Computed values

| crystal | symmetry | case | method | remark | result |
|---|---|---|---|---|---|
| orthorhombic PbSnTe₂ | Amm2 | Ga on the Sn site (GaSn), sublattice concentration 1/6 | r2SCAN+rVV10 | - | a-axis length 4.561 angstrom; b-axis length 4.512 angstrom; unit-cell edge length c 12.60 angstrom; average nearest-neighbor distance at the 5-coordinate dopant site 3.049 angstrom; per-atom volume change ΔV/V0 -1.212 % |
| tetragonal ordered Mg₀.₅Zn₀.₅Hf₂ | P4/mmm | - | r2SCAN+rVV10 | - | ΔEf -0.08 eV/atom |
| tetragonal LaNi₂BiSb | P4/nmm | - | MACE-MPA-0 (machine-learned potential) | - | volume per atom 21.6 Å3/atom |
| monoclinic La₂CuSi₂ | C2/m | - | r2SCAN meta-GGA | - | density of states within about 0.4 eV of the Fermi energy 0.578 states/eV per atom |
| Li3PS4 | Pmn21 | Cl substituting for S (site 1 of 3), 1 in 16 | r2SCAN meta-GGA | - | cell spin magnetic moment 1 μB; highest spin moment of any atom 0.278 μB |
| tetragonal YbFe₄Ge₂ | P4₂/mnm | (100) facet, t_film = 7.1 Å | PBEsol+SOC | - | vacuum work function 4.50 eV |
| CaHgBr2 | R-3m | (11-20) surface, 4.1 Å film | DFT-LDA | - | EA 2.69 eV |
| rhombohedral Sc₄IrCoNi₂ | R-3m | (11-20) facet, t_film = 8.9 Å | GAM | doubtful: it includes the strain energy of another functional's geometry | surface energy σ 1.66 J m-2 |
| monoclinic La₃ScNi₈ | Cm | neutral La vacancy (VLa) (next to 1 La, 12 Ni and 3 Sc), 36-atom supercell | r2SCAN meta-GGA | - | density of states within about 0.4 eV of the Fermi energy 0.668 states/eV per atom |
| orthorhombic LaBiTe | Pnma | - | PET-OMAD-S (machine-learned potential) | - | ΔEf -1.06 eV/atom |
| tetragonal NaAlH₄ | I4₁/a | (101) facet, t_film = 4.5 Å | WC | - | VBM depth below vacuum 6.28 eV |
| monoclinic K₂ZrF₆ | C2/c | (110) facet, t_film = 11.3 Å | DFT (PBEsol) | - | EA 1.15 eV |